## BaPd3Ag2 (P6/mmm)
r2SCAN results
critical temperature for superconductivity with Coulomb parameter μ* = 0.10: 0.00 K
critical temperature for superconductivity with Coulomb parameter μ* = 0.16: 0.00 K

## BaSrGa2Ge2 (P63/mmc, #194)
r2SCAN results
critical temperature for superconductivity with Coulomb parameter μ* = 0.10: 7.7 K
critical temperature for superconductivity with Coulomb parameter μ* = 0.16: 5.5 K

## trigonal V6C5
PBEsol results
critical temperature for superconductivity with Coulomb parameter μ* = 0.10: 0.59 K
critical temperature for superconductivity with Coulomb parameter μ* = 0.16: 0.00 K

## Zr2GaC (R-3m)
r2SCAN results
critical temperature for superconductivity with Coulomb parameter μ* = 0.10: 0.35 K
critical temperature for superconductivity with Coulomb parameter μ* = 0.16: 0.00 K

## Ti3CSe (Cmcm, #63)
r2SCAN results
critical temperature for superconductivity with Coulomb parameter μ* = 0.10: 0.53 K
critical temperature for superconductivity with Coulomb parameter μ* = 0.16: 0.00 K

## Rh5Zn4Ga (P4/mmm, #123)
r2SCAN results
critical temperature for superconductivity with Coulomb parameter μ* = 0.10: 0.00 K
critical temperature for superconductivity with Coulomb parameter μ* = 0.16: 0.00 K

## ThRhSn (P-62m, #189)
PBEsol+SOC results
critical temperature for superconductivity with Coulomb parameter μ* = 0.10: 0.00 K
critical temperature for superconductivity with Coulomb parameter μ* = 0.16: 0.00 K

## YRhB4 (Pbam, #55)
PBEsol results
critical temperature for superconductivity with Coulomb parameter μ* = 0.10: 2.0 K
critical temperature for superconductivity with Coulomb parameter μ* = 0.16: 0.29 K

## 1T-TiTe2 (P-3m1)
r2SCAN results
critical temperature for superconductivity with Coulomb parameter μ* = 0.10: 0.00 K
critical temperature for superconductivity with Coulomb parameter μ* = 0.16: 0.00 K

## B2 W0.5Mo0.5
r2SCAN results
critical temperature for superconductivity with Coulomb parameter μ* = 0.10: 0.33 K
critical temperature for superconductivity with Coulomb parameter μ* = 0.16: 0.00 K

## BaAu5 (P6/mmm, #191)
PBEsol+SOC results
critical temperature for superconductivity with Coulomb parameter μ* = 0.10: 0.71 K
critical temperature for superconductivity with Coulomb parameter μ* = 0.16: 0.17 K

## YPdCuSi2 (I-4m2, #119)
r2SCAN results
critical temperature for superconductivity with Coulomb parameter μ* = 0.10: 0.00 K
critical temperature for superconductivity with Coulomb parameter μ* = 0.16: 0.00 K

## rock salt LaS (Fm-3m, #225)
r2SCAN results
critical temperature for superconductivity with Coulomb parameter μ* = 0.10: 0.75 K
critical temperature for superconductivity with Coulomb parameter μ* = 0.16: 0.12 K

## TaNb2Mo3 (P4/mmm)
r2SCAN results
critical temperature for superconductivity with Coulomb parameter μ* = 0.10: 0.00 K
critical temperature for superconductivity with Coulomb parameter μ* = 0.16: 0.00 K

## Heusler Cu2TiIn (Fm-3m)
r2SCAN results
critical temperature for superconductivity with Coulomb parameter μ* = 0.10: 0.00 K
critical temperature for superconductivity with Coulomb parameter μ* = 0.16: 0.00 K

## Nb2Sn (I4/mmm, #139)
r2SCAN results
critical temperature for superconductivity with Coulomb parameter μ* = 0.10: 0.00 K
critical temperature for superconductivity with Coulomb parameter μ* = 0.16: 0.00 K

## Ti3O2 (R-3c, #167)
r2SCAN results
critical temperature for superconductivity with Coulomb parameter μ* = 0.10: 0.00 K
critical temperature for superconductivity with Coulomb parameter μ* = 0.16: 0.00 K

## TaGa3 (I4/mmm, #139)
r2SCAN results
critical temperature for superconductivity with Coulomb parameter μ* = 0.10: 0.00 K
critical temperature for superconductivity with Coulomb parameter μ* = 0.16: 0.00 K

## Hf2Nb2Zn (I4/mmm)
PBEsol+SOC results
critical temperature for superconductivity with Coulomb parameter μ* = 0.10: 7.5 K
critical temperature for superconductivity with Coulomb parameter μ* = 0.16: 4.4 K

## Zr5Te4 (I4/m)
r2SCAN results
critical temperature for superconductivity with Coulomb parameter μ* = 0.10: 0.85 K
critical temperature for superconductivity with Coulomb parameter μ* = 0.16: 0.15 K

## ScPtGe (Pnma)
PBEsol+SOC results
critical temperature for superconductivity with Coulomb parameter μ* = 0.10: 0.87 K
critical temperature for superconductivity with Coulomb parameter μ* = 0.16: 0.17 K

## ordered Hf0.5Ti0.5B2 (P6/mmm, #191)
PBEsol+SOC results
critical temperature for superconductivity with Coulomb parameter μ* = 0.10: 0.00 K
critical temperature for superconductivity with Coulomb parameter μ* = 0.16: 0.00 K

## CaMg2Au (Cmcm, #63)
r2SCAN results
critical temperature for superconductivity with Coulomb parameter μ* = 0.10: 0.00 K
critical temperature for superconductivity with Coulomb parameter μ* = 0.16: 0.00 K

## La2O (P4/mmm, #123)
r2SCAN results
critical temperature for superconductivity with Coulomb parameter μ* = 0.10: 13 K
critical temperature for superconductivity with Coulomb parameter μ* = 0.16: 10 K

## WC-type VN
r2SCAN results
critical temperature for superconductivity with Coulomb parameter μ* = 0.10: 0.00 K
critical temperature for superconductivity with Coulomb parameter μ* = 0.16: 0.00 K

## Hf6GaBi2 (P-62m, #189)
PBEsol+SOC results
critical temperature for superconductivity with Coulomb parameter μ* = 0.10: 0.00 K
critical temperature for superconductivity with Coulomb parameter μ* = 0.16: 0.00 K

## tetragonal LaC2 (I4/mmm, #139)
r2SCAN results
critical temperature for superconductivity with Coulomb parameter μ* = 0.10: 2.1 K
critical temperature for superconductivity with Coulomb parameter μ* = 0.16: 0.64 K

## CaLa4Te5 (I4/mmm, #139)
PBEsol+SOC results
critical temperature for superconductivity with Coulomb parameter μ* = 0.10: 0.23 K
critical temperature for superconductivity with Coulomb parameter μ* = 0.16: 0.00 K

## Y3Rh2PdSn3 (P-62m, #189)
r2SCAN results
critical temperature for superconductivity with Coulomb parameter μ* = 0.10: 0.00 K
critical temperature for superconductivity with Coulomb parameter μ* = 0.16: 0.00 K

## BaCuSn2 (Cmcm, #63)
r2SCAN results
critical temperature for superconductivity with Coulomb parameter μ* = 0.10: 0.92 K
critical temperature for superconductivity with Coulomb parameter μ* = 0.16: 0.23 K

## dyscrasite (Ag3Sb) (Pmm2, #25)
PBEsol+SOC results
critical temperature for superconductivity with Coulomb parameter μ* = 0.10: 1.6 K
critical temperature for superconductivity with Coulomb parameter μ* = 0.16: 0.70 K

## Ba2TaO4 (I4/mmm, #139)
PBEsol+SOC results
critical temperature for superconductivity with Coulomb parameter μ* = 0.10: 0.61 K
critical temperature for superconductivity with Coulomb parameter μ* = 0.16: 0.00 K